Simulation summary

Task: estimate the HSE06 band edges on the r2SCAN+rVV10 line-up result for a capacitor at V = 0 (film: wurtzite Al0.67Sc0.33N (0001), both electrodes: TiN (111) with Ti termination) (8 cation planes thick, ordered alloy with zigzag chains of the rarer cation, rock-salt TiN strained to fit the film, abrupt single-domain model, with 1 N removed and 1 O added for each outermost cation at its top interface, polarized away from the top interface) (remark: this method missed its lab check; the electrode is strained by up to 5.6%).
Answer: electron barrier (interface that the polarization points away from) 1.42 eV, electron barrier (interface that the polarization points toward) 2.11 eV, hole barrier (interface that the polarization points away from) 2.90 eV and hole barrier (interface that the polarization points toward) 2.20 eV

Task: estimate the DFT-r2SCAN result for Se on the O site in ferroelectric SBT (substitutional site 8b, coordination number 1 with Ta ligands, mean bond length at the site 1.89 Å).
Answer: Bader charge of the Se atom (defect charge +6) 1.96 e and Bader charge of the Se atom (defect charge 0) -0.96 e

Q: What does DFT-r2SCAN give for an O atom (bonded to 2 Ga and 1 Zn at 1.82 to 2.05 Å) in a-GaZnO (Ga:Zn = 1:1) (pristine, quenched model 5) (remark: such values missed their lab check; a learned potential made the glass)?
A: The quadrupole coupling C_Q of ¹⁷O is 5.46 MHz and the field-gradient asymmetry η is 0.23.

Q: What does rev-vdW-DF2 give for the band of the skeletal bend at C bonded to three C and Ru (mixed with the C-C stretch of CH2 bonded to two C; rock of CH3 bonded to C; the higher in wavenumber of 2 such; one mode per cell) at the reacting site after the step O-H* + Ru(EtCp)2 → O-Ru(EtCp)* + EtCpH on hydroxylated alpha-Al2O3 (0001) carrying 15.3 × 10¹⁴ bridging OH/cm² (cell area 1.4 nm²) (remark: not checked against measurements; the product may have lower forms)?
A: The infrared intensity (per cell, field normal to the surface) is 3.6 km/mol.

Task: estimate the DFT-PBEsol result for Hf diffusion along the coincidence interface of Rh(111) with Al-terminated α-Al2O3(0001) (3:1 coincidence cell, rotation angle 30°, Al2O3 strained by -2.2% and -2.2%) (remark: the same calculation in r2SCAN missed its lab check; an idealized interface; the cell's two interfaces act on each other across the thin layer).
Answer: activation energy including any defect formation (along [-101]) 2.73 eV, activation energy including any defect formation (along [1-21]) 2.73 eV, activation energy in the easiest direction minus the bulk's -1.14 eV and activation energy in the easiest direction minus the bulk's, plus the segregation energy -2.28 eV

Task: estimate the r2SCAN on r2SCAN+rVV10 geometries result for a surface C atom (bonded to 3 C, and to C of the adsorbate; 0.1 Å above the adsorbate-free surface's top heavy atom) beside reacted Hf(NMe2)4 (split into C8H23HfN4 (on C) and H (on C)) on diamond(100)-2×1, clean, symmetric-dimer model (adsorbate coverage of 0.99 per nm²) (remark: other products may be lower).
Answer: Bader charge of C (ground state) 0.03 e and Bader charge of C (with the core hole, counting its charge) -0.93 e

Task: estimate the transition-state theory on r2SCAN+rVV10 result for an isolated Au adatom on Ta(110) under 3% biaxial tensile strain (remark: not checked against measurements; the program warned about an electronic state).
Answer: rate per path of hopping in the easiest direction (25 °C) 73000 s⁻¹, rate per path of hopping in the easiest direction (100 °C) 1.8e+06 s⁻¹, rate per path of hopping in the easiest direction (250 °C) 7.1e+07 s⁻¹ and rate per path of hopping in the easiest direction (400 °C) 5.4e+08 s⁻¹

Task: estimate the r2SCAN molecular dynamics result for one impact of a neutral 25 eV O atom on reconstructed bare β-Si3N4(0001) (normal incidence, impact line 1.78 Å from a N atom 0.8 Å below the top and 0.46 Å from a Si atom 1.9 Å below the top, slab at 0 K) (remark: not checked against measurements; one trajectory, not a mean).
Answer: relaxed depth of the O that stays (below the host's highest atom, negative above it) -0.4 Å, number of the slab's bonds left broken (between the atoms that remain, after relaxing) 1 and number of new bonds in the slab (between the atoms that remain, after relaxing) 0.00

Q: What does detailed balance with unit sticking on r2SCAN+rVV10//rev-vdW-DF2 give for CH4 on the mixed silicon/titanium-terminated Ti5Si3 (0001) surface (remark: the same calculation in rev-vdW-DF2 missed its lab check on binding energies; run without spin, with rev-vdW-DF2's change with spin added; the program warned about an electronic state)?
A: The log10 of the desorption rate constant in s⁻¹ (200 °C) is 11.4, the log10 of the desorption rate constant in s⁻¹ (300 °C) is 11.7 and the log10 of the desorption rate constant in s⁻¹ (400 °C) is 11.9.

Task: estimate the DFT-r2SCAN result for the Zn–Mo complex (Zn_In–Mo_In) in bixbyite indium sesquioxide (defect charge +2, In site with CN = 6, host d(In–O) = 2.13–2.23 Å).
Answer: Bader charge of In (one atom 2.9 Å from the defect's centre) 1.94 e, Bader charge of O (one atom 3.0 Å from the defect's centre) -1.17 e, Bader charge of In (one atom 3.3 Å from the defect's centre) 1.94 e, Bader charge of O (one atom 3.4 Å from the defect's centre, the lower in value of 2 sorts there) -1.28 e, Bader charge of O (one atom 3.4 Å from the defect's centre, the higher in value of 2 sorts there) -1.21 e and Bader charge of In (one atom 3.8 Å from the defect's centre) 1.94 e

Task: estimate the LAK on r2SCAN geometries result for an O atom (bonded to 3 Ga; 3.31 Å from the defect) at interstitial H (charge +1; as a hydroxyl; nearest metals Ga at 2.5 Å, Ga at 2.6 Å, In at 2.7 Å, Ga at 3.2 Å and Ga at 3.4 Å) in amorphous In-Ga oxide (In:Ga = 1:5) (remark: such values missed their lab check; a learned potential made the glass; includes a lasting rearrangement of the glass).
Answer: quadrupole coupling C_Q of ¹⁷O 6.17 MHz

Q: What does harmonic transition-state theory on optB88-vdW//rev-vdW-DF2 give for the reaction MoH2(cyclo[CCHCHCHCH])(Cp)* → MoH2(Cp)* + cyclo[CCHCHCHCH]* on Mo(110) (remark: the same calculation in rev-vdW-DF2 missed its lab check on barriers; an adsorbate's ring lies on the surface, and has nearly left its metal)?
A: The log10 of the forward rate constant in s⁻¹ (200 °C) is 5.1, the log10 of the forward rate constant in s⁻¹ (300 °C) is 6.5 and the log10 of the forward rate constant in s⁻¹ (400 °C) is 7.4.

Q: What does r2SCAN+rVV10//rev-vdW-DF2 give for SiH2CH3 on Ni-terminated δ-Ni2Si(100) (b < a < c setting) with 5.7 Cl nm⁻² preadsorbed (surface cell area 1.05 nm²) (remark: the same calculation in rev-vdW-DF2 missed its lab check on clean surfaces; the layer rearranges into a higher form than its reference, and a lower one may exist)?
A: The formation energy (against CH4(g), SiH4(g) and H2(g)) is -1.35 eV and the change in adsorption energy from the clean surface (positive if weaker) is 0.70 eV.

Task: estimate the HSE06 on r2SCAN geometries result for a Ga atom (bonded to 4 O; to 5 O without the defect; 2.14 Å from the defect) at an O vacancy (charge +2; the missing O was bonded to 2 Ga and 2 Zn; nearest metals Ga at 2.1 Å, Ga at 2.3 Å, Zn at 2.4 Å, Zn at 2.7 Å and Ga at 3.6 Å) in a-GaZnO (Ga:Zn = 2:1) (remark: such values missed their lab check; a learned potential made the glass).
Answer: quadrupole coupling C_Q of ⁷¹Ga -14.3 MHz

Task: estimate the harmonic transition-state theory on rev-vdW-DF2 result for the reaction H2* → 2 H* on Ru/Si-terminated CsCl-type RuSi(110) precovered with 14.4 Si per nm² (0.97 nm² cell) (remark: this method missed its lab check on clean surfaces' barriers).
Answer: log10 of the forward rate constant in s⁻¹ (200 °C) 1.0, log10 of the forward rate constant in s⁻¹ (300 °C) 2.5, log10 of the forward rate constant in s⁻¹ (400 °C) 3.5 and log10 of the reaction probability per collision from the gas (300 °C) -9.2

Task: estimate the DD-PBE0 on HSE06 geometries result for a pair made of vanadium on the Si site and Sc on the Si site in 4H-carborundum (4H polytype, charge +1, spin 1/2, on the quasi-cubic site of Si and the quasi-cubic site of Si, about C1 symmetry, nucleus: Sc with 5 C at 2.08 to 2.94 Å, part of the defect, 2.17 Å from the atom with the most spin) (remark: transition-metal guests' couplings missed their lab check).
Answer: isotropic ⁴⁵Sc hyperfine coupling a 46.4 MHz and axial ⁴⁵Sc hyperfine coupling b (A∥ = a + 2b) 28.0 MHz

Q: What does RPBE give for C lattice diffusion in face-centred cubic Cu (remark: the same calculation in r2SCAN missed its lab check)?
A: The migration barrier of the interstitial C is 1.06 eV.

Task: estimate the PBEsol on HSE06 geometries result for In on Hf's site next to N on O's site in monoclinic HfO2 (space group P21/c) (charge +3, spin 1/2, on the O site with 3 Hf at a mean 2.08 Å, about C1 symmetry, nucleus: O with 4 Hf at 2.11 to 2.26 Å, 2.52 Å from the atom with the most spin).
Answer: isotropic ¹⁷O hyperfine coupling a -9.11 MHz, axial ¹⁷O hyperfine coupling b (A∥ = a + 2b) -3.66 MHz, quadrupole coupling eQVzz/h of ¹⁷O -1.04 MHz and net spin on the atom (in its Voronoi cell) 0.022 electrons

Task: estimate the DFT-r2SCAN result for an O atom (bonded to 3 Ga; 3.17 Å from the defect) at an O vacancy (charge +2; the missing O was bonded to 4 Ga; nearest metals Ga at 2.0 Å, Ga at 2.1 Å, Ga at 2.5 Å, Ga at 2.7 Å and Ga at 3.1 Å) in Ga2O3 in the amorphous phase (remark: such values missed their lab check; a learned potential made the glass).
Answer: quadrupole coupling C_Q of ¹⁷O 5.22 MHz and field-gradient asymmetry η 0.61

Q: What does PBEsol on HSE06 geometries give for an O vacancy (charge -2; 2.0 Å into the amorphous SiO2 from the interface; nearest its centre are Si at 1.1 Å, Si at 1.5 Å and O at 2.1 Å) in a stack of SiO2/4H-SiC(11-20) stack (remark: atoms' shifts narrowly missed their lab check; one small model of the interface; its carriers may lie in a trap of the stack's own; the defect has rebonded away from its first site)?
A: The initial-state O 1s binding-energy shift caused by the defect (one atom 3.7 Å from the defect's centre) is -1.69 eV, the initial-state C 1s binding-energy shift caused by the defect (one atom 3.9 Å from the defect's centre) is -3.57 eV, the initial-state O 1s binding-energy shift caused by the defect (one atom 4.0 Å from the defect's centre) is -0.57 eV, the initial-state Si 2p binding-energy shift caused by the defect (one atom 4.1 Å from the defect's centre) is -0.58 eV and the initial-state O 1s binding-energy shift caused by the defect (one atom 4.2 Å from the defect's centre) is -0.57 eV.

Q: What does PBE0-D3(BJ)/SMD//B3LYP-D4 give for the aqueous oxidation of the Si-Si bond of SiH(OSiH3)(SiH3)-SiH3 (a cluster model of silicon's native oxide) by H2O2 with NH3 (3 further explicit waters, etchant at 1 mol/L, its parts already together, multistep oxidation) (remark: this method missed its lab check)?
A: The Gibbs energy of the reactant complex relative to the separated reactants (25 °C) is 29.4 kJ/mol, the Gibbs energy of the intermediate relative to the separated reactants (adduct, 25 °C) is 30.3 kJ/mol, the Gibbs energy of the second transition state relative to the separated reactants (Si-O forms, Si-Si breaks, O-O breaks and H transfer, 25 °C) is 40.1 kJ/mol and the Gibbs energy of the product complex relative to the separated reactants (25 °C) is -486.0 kJ/mol.

Task: estimate the r2SCAN-D4/SMD//B3LYP-D4 result for the aqueous cleavage of the Si-O bond of Si(OH)3-OGe(OH)3 (a cluster model of SiGe's oxide) by HO2⁻ (keeping its O-O bond) (3 extra explicit H2O, [etchant] = 1 M, associative pathway) (remark: this method missed its lab check).
Answer: Gibbs energy barrier at 25 °C (largest rise from the reactants or any minimum reached first) 54.9 kJ/mol and log10 of the Eyring rate per bond in s⁻¹ (25 °C, 1 mol/L of etchant) 3.2

Q: What does r2SCAN+rVV10 give for the band of the C-H stretch of CH2 bonded to three Ru (the lower in wavenumber of 2 such; one mode per cell) at the reacting site after the step Me* → CH2* + H* (earlier: Me is adsorbed alone) on clean Ru(0001) surface (cell area 1.0 nm²) (remark: the product may have lower forms)?
A: The mean length of the stretching bonds is 1.213 Å and the Cartesian force constant between the bond's two atoms (along the bond) is 10.0 eV/Å².

Q: What does rev-vdW-DF2 give for the band of the symmetric C-H stretch of CH3 bonded to C (6 modes per cell) at the reacting site after the step O-H* + Hf(NEt2)4 → O-Hf(NEt2)3* + HNEt2 on low-cristobalite SiO2(101) (single-silanol coverage: 4.9 nm⁻²) (cell area 1.6 nm²) (remark: not checked against measurements; the product may have lower forms)?
A: The infrared intensity (per cell, field normal to the surface) is 33 km/mol.